Simulation summary

Formula  Space group  Case  Functional  Near-Fermi-level density of states (DOS, window half-width ≈ 0.4 eV) [states/eV per atom]
LaAg3Zn2  P6/mmm  neutral Zn vacancy, 36-atom cell  DFT-HSE06  0.491